Simulation summary

We ran the study of a defect (r²SCAN, against HSE06's band edges) on Ni on Si's site in monoclinic Cu2SiS3 (Cc) and found that its defect formation energy for a midgap Fermi level, minimized over the allowed atomic chemical potentials is 1.01 eV.
When a Ge dopant on an As site in ordered In0.25Al0.75As (P-43m) is calculated with the study of a defect (r²SCAN, against HSE06's band edges, with one trapped carrier's self-interaction removed), the defect formation energy for a midgap Fermi level, minimized over the allowed atomic chemical potentials is 0.69 eV.
We ran the study of a defect (r²SCAN, against HSE06's band edges, with one trapped carrier's self-interaction removed) on a Mg vacancy defect in magnesium metasilicate (Pbcn) and found that its defect formation energy for a midgap Fermi level, minimized over the allowed atomic chemical potentials is 1.30 eV.
We ran the study of a defect (r²SCAN, against HSE06's band edges) on a Mg dopant on a Tm site in Ba1 O4 Tm2 (Cmcm) and found that its defect formation energy for a midgap Fermi level, minimized over the allowed atomic chemical potentials is 0.40 eV and its defect formation energy at mid-gap on the lowest-energy site under the most favorable growth conditions is 0.40 eV.
When a Co dopant on a Ga site in lanthanum gallium garnet (Ia-3d) is calculated with the study of a defect (r²SCAN, against HSE06's band edges), the defect formation energy for a midgap Fermi level, minimized over the allowed atomic chemical potentials is 0.65 eV and the defect formation energy at mid-gap on the lowest-energy site under the most favorable growth conditions is 0.58 eV.
We ran the study of a defect (r²SCAN+rVV10, against HSE06's band edges) on an interstitial H atom in tetragonal LaBiOS2 and found that its defect formation energy for a midgap Fermi level, minimized over the allowed atomic chemical potentials is -0.01 eV.
We ran the study of a defect (r²SCAN+rVV10, against HSE06's band edges) on a Nb dopant on a W site in ordered W0.75Mo0.25Se2 (P-6m2) and found that its defect formation energy for a midgap Fermi level, minimized over the allowed atomic chemical potentials is -0.25 eV.
When interstitial P in ZrSnO4 (Cmmm) is calculated with the study of a defect (r²SCAN, against HSE06's band edges), the defect formation energy for a midgap Fermi level, minimized over the allowed atomic chemical potentials is 1.60 eV and the formation energy of the interstitial with the Fermi level at midgap, referenced to the pure element is -0.24 eV.
When an interstitial Ag atom in ordered In0.5Ga1.5O3 (P-1) is calculated with the study of a defect (r²SCAN, against HSE06's band edges), the defect formation energy for a midgap Fermi level, minimized over the allowed atomic chemical potentials is 2.58 eV and the formation energy of interstitial Ag at mid-gap, referenced to elemental Ag is 2.58 eV.
We ran the study of a defect (r²SCAN, against HSE06's band edges) on an interstitial Pd atom in wurtzite silicon carbide and found that its defect formation energy for a midgap Fermi level, minimized over the allowed atomic chemical potentials is 8.74 eV and its formation energy of the interstitial with the Fermi level at midgap, referenced to the pure element is 8.02 eV.
When a Zr dopant on a Ge site in pyrite-type GeN2 is calculated with the study of a defect (r²SCAN, against HSE06's band edges), the defect formation energy for a midgap Fermi level, minimized over the allowed atomic chemical potentials is 2.54 eV.
When a vanadium dopant on a Si site in silicon dioxide (Cm) is calculated with the study of a defect (r²SCAN, against HSE06's band edges), the defect formation energy for a midgap Fermi level, minimized over the allowed atomic chemical potentials is 1.23 eV.
We ran the study of a defect (r²SCAN, against HSE06's band edges) on a Fe dopant on a Sc site in Bi3 S6 Sc1 (R-3) and found that its defect formation energy for a midgap Fermi level, minimized over the allowed atomic chemical potentials is 0.42 eV.
We ran the study of a defect (r²SCAN, against HSE06's band edges) on a Pb dopant on a Bi site in Bi24 O41 V2 (P222) and found that its defect formation energy for a midgap Fermi level, minimized over the allowed atomic chemical potentials is 0.09 eV.
When a Sb substitutional in open-framework silicon (Si24) (Cmcm) is calculated with the study of a defect (r²SCAN, against HSE06's band edges), the defect formation energy for a midgap Fermi level, minimized over the allowed atomic chemical potentials is 0.64 eV and the defect formation energy at mid-gap on the lowest-energy site under the most favorable growth conditions is 0.64 eV.
When Bi vacancy in rhombohedral BiAlO3 (R3c) is calculated with the study of a defect (r²SCAN, against HSE06's band edges), the defect formation energy for a midgap Fermi level, minimized over the allowed atomic chemical potentials is 1.20 eV.